| crystal | space group | functional | lightness (L*) | a* | CIELAB b* (+ yellow, − blue) | CIE 1976 a,b chroma |
|---|---|---|---|---|---|---|
| PdNb2 | Fmmm, #69 | r2SCAN | 84 | 0.00 | 5 | 5 |
| TiGa3 | I4/mmm | r2SCAN | 80 | -1 | -1 | 2 |
| Al3Ir2NiY3 | P-62m, #189 | r2SCAN | 79 | 4 | 0.00 | 4 |
| SnYOSe2 | P4/nmm, #129 | r²SCAN+rVV10 | 50 | 0.00 | -17 | 17 |
| CaLaRu2Sn2 | P4mm | r2SCAN | 74 | 1 | 2 | 2 |
| AlZnLa2 | Fm-3m, #225 | r2SCAN | 82 | -3 | -3 | 4 |
| La8AsSe4S3 | R-3m, #166 | r²SCAN+rVV10 | 46 | 18 | -6 | 19 |
| ZnAu6Zr2 | C2/m, #12 | r2SCAN | 77 | -3 | 1 | 3 |
| CaRh2GaP | I4mm | r2SCAN | 74 | 6 | 6 | 8 |
| WNiRh2 | Pmmn | r2SCAN | 82 | 1 | -3 | 3 |
| PtPd2Ta | I4/mmm, #139 | r2SCAN | 78 | 1 | -4 | 4 |
| TmNi2Al3 | P6/mmm | r2SCAN | 75 | -6 | 6 | 8 |
| PtCaBr5 | C2/c, #15 | r²SCAN+rVV10 | 60 | 3 | 11 | 11 |
| AlZn2Ni2 | Imma, #74 | r2SCAN | 75 | 3 | 11 | 11 |
| Sc2ZrGaO | P4/mmm | r2SCAN | 79 | 3 | 0.00 | 3 |
| Al3Fe5 | Im-3m, #229 | r2SCAN | 75 | 2 | 4 | 4 |
| Ga3Co4Mn | Pmmm, #47 | r2SCAN | 74 | 1 | 0.00 | 1 |
| Al16Pd9Sr2 | Immm, #71 | r2SCAN | 78 | 6 | 6 | 8 |
| Ga6Cu | Cmcm, #63 | r2SCAN | 93 | 0.00 | 1 | 1 |
| Pd2BaAs2 | I4/mmm, #139 | r2SCAN | 71 | 0.00 | 7 | 7 |
| In3Pd4Mg2 | P-3m1, #164 | r2SCAN | 71 | 3 | -8 | 8 |
| HfZr2Au6 | C2/m | r2SCAN | 76 | -1 | 4 | 4 |
| MgAg6Ga8 | R-3 | r2SCAN | 90 | -1 | -1 | 1 |
| AuSc2As | Cmcm, #63 | r2SCAN | 73 | -2 | 1 | 2 |
| AgPdCaBa | R3m, #160 | r2SCAN | 76 | 10 | 4 | 10 |
| Pt5Pd5Ta2 | C2/m, #12 | r2SCAN | 82 | 1 | 0.00 | 1 |
| Ca3MgAg | P21/m | r2SCAN | 89 | 0.00 | 6 | 6 |
| CaAg6Sn2 | P4/mmm | r2SCAN | 82 | -3 | 4 | 5 |
| Ga9Pd2Ca3 | Immm, #71 | r2SCAN | 82 | 1 | 3 | 3 |
| AuAgCaSi2 | I-4m2, #119 | r2SCAN | 68 | 0.00 | -6 | 6 |
| IrCo5 | Cmmm, #65 | r2SCAN | 84 | -1 | 5 | 5 |
| Bi2Ag2Ba | P21/m, #11 | r²SCAN+rVV10 | 72 | 0.00 | -4 | 4 |